First-principles data

Calculations on ordered Ta0.5Nb1.5Mo (P-3m1) with DFT (LDA) (remark: doubtful: it includes the strain energy of another functional's geometry) yield an energy relative to the composition-weighted average of TaNb and NbMo in their Pm-3m forms of 5.491 meV/atom.